Computed values

We ran r2SCAN+U+rVV10 on C12H18Dy2N2NiO20 in P-1 and found that its elastic constant (C45) is -0.4 GPa, its elastic constant (C46) is 0.5 GPa and its elastic constant (C56) is 1.8 GPa.
When IrNiPtRh in P4mm is calculated with r2SCAN meta-GGA, the elastic constant (C11) is 499 GPa, the elastic constant (C12) is 149 GPa, the elastic constant (C13) is 198 GPa, the elastic constant (C33) is 363 GPa, the elastic constant (C44) is 167 GPa and the elastic constant (C66) is 121 GPa.